Simulation summary

MACE-MPA-0 (machine-learned potential) run on AlInZnO₄ in Imma finished: bulk modulus = 160 GPa
PET-OMat-S+D3(BJ) (machine-learned potential) run on Al₆P₂As₃Sb in Cm finished: bulk modulus = 74 GPa
MACE-MPA-0 (machine-learned potential) run on Al₂CuPt in P2₁ finished: bulk modulus = 155 GPa
PBEsol run on CoNiCdGe in P4mm finished: bulk modulus = 153 GPa
SevenNet-l3i5+D3(BJ) (machine-learned potential) run on CdMg₂O₃ in P2₁/m finished: bulk modulus = 151 GPa
SevenNet-0+D3(BJ) (machine-learned potential) run on Hf2Ti2N4Br3Cl in Pm finished: bulk modulus = 43 GPa
PBE run on NbYBe₂Si₂ in P-3m1 finished: bulk modulus = 125 GPa
PBE run on Fe2Co3Ni3 in Pmmm finished: bulk modulus = 196 GPa
PET-OMAD-S (machine-learned potential) run on SnGe₂Se₂Te in P3m1 finished: bulk modulus = 41 GPa
PBE run on AgSrSeF in P4/nmm finished: bulk modulus = 52 GPa
SevenNet-l3i5 (machine-learned potential) run on Hf₃As₂ in C2/m finished: bulk modulus = 131 GPa
GFN1-xTB (tight binding) run on Mo3SeS5 in Cm (remark: doubtful: it relaxed to a cell whose proportions differ from the given one's by over 8%) finished: bulk modulus = 52 GPa
GFN1-xTB (tight binding) run on SnSi5C6 in P3m1 finished: bulk modulus = 200 GPa
SevenNet-0 (machine-learned potential) run on Zn₃CdMgO₅ in R3m finished: bulk modulus = 116 GPa
LDA+U run on TiZrSr₂O₆ in Fm-3m finished: bulk modulus = 187 GPa
PBE run on SiGe₃C₄ in Pm-3m finished: bulk modulus = 181 GPa
MACE-MPA-0 (machine-learned potential) run on SrBaOI₂ in Ima2 finished: bulk modulus = 26 GPa
PET-OMAD-S+D3(BJ) (machine-learned potential) run on Sb₂STe₂ in R3m finished: bulk modulus = 50 GPa
PBE+D3 run on zinc-blende gallium monophosphide finished: bulk modulus = 77 GPa; vs measured: bulk modulus = 88.7 GPa (zincblende)
PET-MAD-S 1.6 (machine-learned potential) run on SnGeSi₁₀ in Cm finished: bulk modulus = 81 GPa
PBEsol run on face-centered cubic metallic silver finished: bulk modulus = 119 GPa; vs measured: bulk modulus = 103.6 GPa (single crystal, from (C11+2C12)/3, ultrasonic)
PET-OMat-S (machine-learned potential) run on Sc₃B₅As₄P₄ in Pm finished: bulk modulus = 27 GPa
PBEsol run on CrTiH in Amm2 finished: bulk modulus = 180 GPa
PET-OMat-S (machine-learned potential) run on Nb₆CN₂ in P-31m finished: bulk modulus = 232 GPa
PET-MAD-S 1.6 (machine-learned potential) run on cubic perovskite HgCsF₃ finished: bulk modulus = 58 GPa
GFN1-xTB (tight binding) run on GaAl₅P₂As₄ in Cm finished: bulk modulus = 67 GPa
MACE-MPA-0 (machine-learned potential) run on NbTaAl₂Ba₄O₁₂ in I4/mmm finished: bulk modulus = 146 GPa
PBE run on Ag₂Na₃Cl₅ in R-3m finished: bulk modulus = 30 GPa
MACE-MPA-0+D3(BJ) (machine-learned potential) run on Ga₂Al₂CaO₇ in P-1 finished: bulk modulus = 105 GPa
PBE+D3(BJ) run on Ga₄As₃P in P-43m finished: bulk modulus = 73 GPa
PET-OMat-S (machine-learned potential) run on NiCoHfSi₂ in I-4m2 finished: bulk modulus = 179 GPa
MEAM (force field) run on Fe₂Mn in Fmmm finished: bulk modulus = 162 GPa